First-principles data

r2SCAN gives Ti8Sn2Bi (C2/m, no. 12) a DOS at EF of 0.69 per eV per atom.
r2SCAN predicts that La3NiGa3Ge2 (P-62m, no. 189) has a V/N of 22.2 Å³ per atom.
r2SCAN predicts that ScZnGaGe (Pmmm, no. 47) has a B0 of 85 GPa.
r2SCAN+rVV10 predicts that C7H8O2 (P21/c) has a CBM effective mass of 16.00 m_0.